Compound & System & Functional & Remark & Nuclear quadrupole coupling constant C_Q of ¹⁷O [MHz] & Quadrupolar asymmetry \\
\hline
amorphous InGaZnO$_{4}$ & O atom (bonded to 1 In, 1 Ga and 2 Zn; 3.98 Å from the defect) at interstitial H (charge -1; as H on metal; nearest metals Zn at 1.7 Å, Zn at 1.7 Å, Ga at 2.2 Å, In at 2.8 Å and In at 3.0 Å) & r2SCAN meta-GGA & such values missed their lab check; a learned potential made the glass; usually not the lowest form at this charge & 3.33 & 0.21 \\